NaTlSe2 [I-42d] | HSEsol | net moment 0.00 μB per atom
Pb1 Yb2 Zn1 [Fm$\bar{3}$m], without spin polarization | r2SCAN | bulk modulus 46 GPa
Cu8 Rb3 S6 [C2/m] | PBE | net moment 0.00 μB per atom
B4 C1 O4 [I$\bar{4}$] | r2SCAN | density 3.30 g/cm³ | cohesive energy 6.70 eV/atom
BaMg2Ge2 [I4/mmm] | PBE | net moment 0.00 μB per atom
YFe2GeSi [I4mm], double counting: fixed, kelvin: 600 | PBEsol+DMFT at 600 K with a fixed double counting, paramagnetic | paramagnet's gap by DMFT 0.0 eV | mass enhancement by DMFT 2.9 | electronic heat capacity coefficient γ by DMFT, per formula unit 48.8 mJ/(mol K²) | paramagnet's largest lasting local moment along one axis by DMFT 1.4 μB | largest instantaneous local moment along one axis by DMFT 2.15 μB
Cs3NbO4 [Imm2] | r²SCAN+rVV10 | volume 25.1 Å³ per atom
C14 ReBe$_{2}$ | PBE | density 11.48 g/cm³ | energy above competing phases -241 meV/atom | cohesive energy 5.47 eV/atom | states at Fermi level 0.35 per eV per atom [expt.: density = 11.632 g/cm³ (X-ray density)]
HfTi2Ni9 [P63/mmc] | PBEsol | volume 11.7 Å³ per atom
Ag6 K4 Se5 [Amm2] | PBE | net moment 0.00 μB per atom
NaMo2F7 [Fm-3m] | HSE06 | largest atomic moment 1.70 μB | magnetisation 0.00 T | lead of parallel spins over the best other order -140 meV per magnetic atom
Mg(BH4)2 [P42nm] | r²SCAN+rVV10 | energy of formation -0.22 eV per atom